Simulation summary

| Formula | Space group | System | Method | Remark | Result |
|---|---|---|---|---|---|
| gas-phase dissociative electron attachment e⁻ + Hf(iPr)Cl3 → Hf(iPr)Cl2 + Cl⁻ | - | - | PBE0-D3(BJ)//ωB97X-D3(BJ) | not checked against measurements | thermochemical threshold energy at 0 K 1.89 eV |
| am-SiO2 with a surface concentration of 4.1 Si-CH3 moieties per nm² | - | C atom (in a molecule with no bond to the surface; bonded to 3 H and C; one of 4 alike) of intact adsorbed Hf(NEtMe)4, coverage 0.69 per nm² | r2SCAN ΔSCF on r2SCAN+rVV10 geometries | its lab check passed, but had no case like this; one small patch, and a learned potential made the glass | core-level C 1s binding energy (from the vacuum level of the adsorbate-free surface, calibrated to one measured line) 289.28 eV |
| atomic nitrogen on the bare Pt(111) surface | - | coverage 0.94 per nm² | rev-vdW-DF2 | the same calculation in r2SCAN+rVV10 missed its lab check | adsorption energy (negative if bound) -4.93 eV; adsorption energy (against half a free N2 molecule) 0.23 eV |
| intermediate state of parallel-stacked bilayer InSe midway between the AbbA BccB and AbbA CaaC configurations | - | at +1% biaxial strain, sites lettered from the bottom, anions in capitals | HSE06-D3(BJ) on r2SCAN+rVV10 geometries | not checked against measurements; sensitive to the layer spacing, which this method didn't relax | energy relative to AbbA BccB stacking 31.11 meV per unit cell |
| amorphous InGaZnO4 (cooled at 3 K/ps) | - | O atom (neighbours Zn at 2.04 Å (which has 4 O), In at 2.15 Å (5 O), In at 2.18 Å (5 O), In at 2.18 Å (3 O); 2.98 Å from the defect) at an O vacancy holding one H (charge 0; as H on metal; the missing O was bonded to 3 In; nearest metals In at 2.1 Å, In at 2.1 Å, In at 2.2 Å, Zn at 2.9 Å and Ga at 3.5 Å) | LAK on r2SCAN geometries | not checked against measurements; a learned potential made the glass; it may ionize in a larger cell; this form is never the stable one in HSE06 | isotropic ¹⁷O hyperfine coupling -73.4 MHz; principal ¹⁷O hyperfine value (smallest in size) -65.5 MHz; principal ¹⁷O hyperfine value (middle in size) -65.8 MHz; principal ¹⁷O hyperfine value (largest in size) -88.9 MHz |
| gaseous SnF2(OH)2⁺ | - | doublet, cation of: difluorodihydroxotin | ωB97X-D3(BJ) | - | Sn-F distance (center to ligand) 1.851 Å; Sn-O distance (center to ligand) 1.990 Å; F-Sn-F angle 119 degrees; smallest F-Sn-O angle 113 degrees; largest F-Sn-O angle 117 degrees; O-Sn-O angle 70 degrees |
| C adatom layer on the (211) face of iridium | - | 1.09 nm² cell | rev-vdW-DF2 | the surface itself rearranges; lies above a mixture of thinner and denser layers in rev-vdW-DF2 | mean formation energy per adsorbate (9.1 per nm², against CH4(g) and H2(g)) 1.83 eV |
| isolated system of one neutral yttrium atom and one neutral rhenium atom | - | lowest electronic state found, relative to the separate atoms | scalar-relativistic PBE0 | not checked against measurements | interaction energy (0.8 Å apart) 604.4 eV; interaction energy (0.9 Å apart) 364.9 eV; interaction energy (1 Å apart) 221.8 eV |
| initially bare Al(100), after adsorbing 18.9 Cl per nm² | - | 1.27 nm² cell | r2SCAN+rVV10 | a rebuilt layer, which a real surface needn't reach; from a provisional projection | mean ICOHP of the intact back bonds to Al before the modification (lifted surface Al bonded to 3 Cl of the added atoms) -2.58 eV; mean ICOHP of the intact back bonds to Al after the modification (lifted surface Al bonded to 3 Cl of the added atoms) -2.71 eV |
| NH3* → NH2* + H* step on the Si-terminated RhSi(011) slab (MnP prototype, axes b < a < c) | - | - | harmonic transition-state theory on RPBE//rev-vdW-DF2 | - | log10 of the forward rate constant in s⁻¹ (200 °C) 4.7; log10 of the forward rate constant in s⁻¹ (300 °C) 6.1; log10 of the forward rate constant in s⁻¹ (400 °C) 7.0; log10 of the backward rate constant in s⁻¹ (300 °C, per site at unit coverages) 4.4; log10 of the reaction probability per collision from the gas (300 °C) -3.8 |
| TiAl3 | I4/mmm | point defect Li_Al, the lowest of the inequivalent sites, rich limits set by the pure elements or spontaneous vacancies, ignoring other compounds | RPBE on r2SCAN geometries | not checked against measurements | solution energy (Ti-rich, Li from bulk Li) 0.54 eV; solution energy (Al-rich, Li from bulk Li) 1.06 eV |
| polar orthorhombic (Pca21) HfO2 with Y on 6.25% of the cation sites and compensating vacancies on 1.56% of the O sites | - | (111) film at +1% biaxial strain, one quasi-random Hf30Y2O63 cell, single domain, axis 1 the long one and 3 along the polarization as counted from fluorite | r2SCAN+rVV10 | not checked against measurements | elastic constant C11 355 GPa; elastic constant C22 390 GPa; elastic constant C33 387 GPa; elastic constant C23 123 GPa; elastic constant C13 103 GPa; elastic constant C12 135 GPa |